Computed values

Calculations on Ba2MgH6 [P-3m1] with r2SCAN yield an electronic permittivity by r2SCAN of 4.42.
With r2SCAN, we obtain for Li11ZrAs5 [Cm] an electronic permittivity by r2SCAN of 7.68.
Calculations on BaPbCl2F2 [P4/nmm] with r2SCAN yield an electronic permittivity by r2SCAN of 3.52.
Calculations on calcite-type ScBO3 with r2SCAN yield an electronic permittivity by r2SCAN of 3.63.
Calculations on HgZnTeSe [R3m] with r2SCAN yield an electronic permittivity by r2SCAN of 11.18.
Calculations on ThOSe [P4/nmm] with r2SCAN yield an electronic permittivity by r2SCAN of 7.63.
With r2SCAN, we obtain for K2Ti4O9 [C2/m] an electronic permittivity by r2SCAN of 4.11.
Calculations on DyCu3S3 [R-3] with r2SCAN yield an electronic permittivity by r2SCAN of 8.86.
Calculations on Cu3PSe2S2 [Pmn21] with r2SCAN yield an electronic permittivity by r2SCAN of 10.15.
With r2SCAN, we obtain for tetragonal zircon BiVO4 [I41/amd] an electronic permittivity by r2SCAN of 5.37.
Calculations on Ga2AlN3 [Cmc21] with r2SCAN yield an electronic permittivity by r2SCAN of 4.95.
Calculations on Sc4Al4O11 [P1] with r2SCAN yield an electronic permittivity by r2SCAN of 5.07.
Calculations on kesterite Ag2ZnGeS4 [I-4] with r2SCAN yield an electronic permittivity by r2SCAN of 6.48.
Calculations on Ag2CdSiTeS3 [Cm] with r2SCAN yield an electronic permittivity by r2SCAN of 6.75.
With r2SCAN, we obtain for orthorhombic FeSi2 an electronic permittivity by r2SCAN of 21.00. Experimentally, FeSi2 (Cmce) has an electronic permittivity of 27.6 (298 K).
Calculations on Cs2LiAl3F12 [R-3m] with r2SCAN yield an electronic permittivity by r2SCAN of 2.07.
With r2SCAN, we obtain for K2ThS3 [C2/m] an electronic permittivity by r2SCAN of 4.08.
Calculations on LiBe2GaSe4 [I-42m] with r2SCAN yield an electronic permittivity by r2SCAN of 5.67.
With r2SCAN, we obtain for double perovskite Ca3TeO6 an electronic permittivity by r2SCAN of 3.43.
With r2SCAN, we obtain for BaMo2O4(PO4)2 [P21/c] an electronic permittivity by r2SCAN of 3.40.
Calculations on Mg2OsH6 [Fm-3m] with r2SCAN yield an electronic permittivity by r2SCAN of 4.68.
With r2SCAN, we obtain for La2B4O9 [P-1] an electronic permittivity by r2SCAN of 3.49.
Calculations on Dy3GaO6 [Cmc21] with r2SCAN yield an electronic permittivity by r2SCAN of 3.88.
Calculations on MgCd2Te3 [Imm2] with r2SCAN yield an electronic permittivity by r2SCAN of 6.46.